First-principles data

1. MoS2, recoiling Mo atom, 2H polytype, bonded to 6 S, 150-atom cell at 0 K, at r2SCAN+rVV10's lattice, kicked along [0.69 0.31 -1 -0.51], 31° from pointing at a bonded neighbour, on a line that passes 1.2 Å from the S atom 2.1 Å ahead: r2SCAN molecular dynamics (remark: not checked against measurements) displacement threshold energy Ed for creating a stable defect of any kind 21.6 eV, displacement threshold Td for generating any Frenkel pair 23.7 eV